{"compound": "monoclinic Dy4Nd2O9", "space_group": "#8", "method": "r2SCAN", "volume [Å³ per atom]": 14.4}
{"compound": "orthorhombic Cu3CaBaO5", "space_group": "#65", "method": "r2SCAN", "calculated least direct gap [eV]": 0.91}